Calculations on the reaction Hf(NO3)4 → Hf(NO3)3* + NO3* at a full inhibitor layer of (dimethylamino)trimethylsilane (bound by SiMe3(NMe2) + H* → SiC3H9* + C2H7N; 2.5 per nm²) on a-HfO2 (6.7 OH/nm²) (at a gas pressure of 10 Pa, in a 1.19 nm² simulation cell) with transition-state theory on optB88-vdW//r2SCAN+rVV10 (remark: not checked against measurements; from a constrained structure, not a true saddle; one patch of a glass that a learned potential made; the product can fall back, so it assumes a further step that takes 1 s; the top may be a constrained point on the way into the layer; the top of the way in, as none of the reaction's own was located; with estimated vibrations) yield a log10 of the site-normalized net reaction rate in s⁻¹ at 150 °C, with competing channels neglected of -5.6, a log10 of the site-normalized net reaction rate in s⁻¹ at 250 °C, with competing channels neglected of -7.6 and a log10 of the site-normalized net reaction rate in s⁻¹ at 350 °C, with competing channels neglected of -8.9. With transition-state theory on optB88-vdW//r2SCAN+rVV10, we obtain for the reaction [C7H5O2]* + MoCl5 → Cl* + [C7H5O2]MoCl4* at a full inhibitor layer of benzoic acid (bound by PhCOOH → C7H5O2* + ½ H2; 5.6 per nm²) on bare TiN(100) surface (at a gas pressure of 10 Pa, in a 1.78 nm² simulation cell) (remark: not checked against measurements; each molecule is taken to wait as the bound ion; from a constrained structure, not a true saddle; its electronic state is in doubt; the adsorbed precursor is ionized, so this holds only at about one per cell; with estimated vibrations) a log10[k(400 °C)/s⁻¹] for the adsorbed precursor state reacting of -62.8. Calculations on MoCl5 adsorbed on a full inhibitor layer of (dimethylamino)trimethylsilane (bound by SiMe3(NMe2) → SiC5H14N* + ½ H2; 2.2 per nm²), less one molecule per cell, on clean (10-10) surface of ruthenium (slab cell with a surface area of 0.92 nm²) with rev-vdW-DF2//r2SCAN+rVV10 (remark: not checked against measurements; its electronic state is in doubt; r2SCAN+rVV10's magnetism here may be an artefact; the inhibitors move aside, over an unknown barrier) yield an adsorption energy of the intact molecule, negative when bound of -6.00 eV.